DFT results

- polar orthorhombic (Pca21) HfO2, (011) film at +1% biaxial strain: r2SCAN+rVV10 effective coordination number of Hf 6.7, mean bond length of Hf 2.137 Å, effective coordination number of O 3.4, mean bond length of O 2.136 Å